According to hybrid DFT (HSE06), In(IO₃)₂(OH)·H₂O (space group P1̄, triclinic) has an optical dielectric constant of 3.36, a refr. index of 1.83, a Δn of 0.185, a sub-bandgap reflectance of 0.086 and a high-frequency polarizability α∞ of 18.3 Å³ per formula unit.